Computed values

We ran r2SCAN+rVV10 with HSE06 band edges on a Br vacancy in C19H13BrO3S (P-1) and found that its unpaired-spin count for q = 0 is 1 and its unpaired-spin count for q = -1 is 0.00.